{"compound": "V2TaC", "space_group": "Cmcm", "system": "isolated S impurity", "method": "DFT-r2SCAN", "solution energy of S on the C site [eV]": -2.21, "solution energy of S on the C site at saturation [eV]": 0.35, "ΔV per S-for-C substitution [Å3]": 7.2}
{"compound": "Nb5ZrC5", "space_group": "C2/m", "system": "isolated S impurity", "method": "DFT-r2SCAN", "solution energy of S on the C site [eV]": -0.70, "solution energy of S on the C site at saturation [eV]": 2.48, "ΔV per S-for-C substitution [Å3]": 10.5}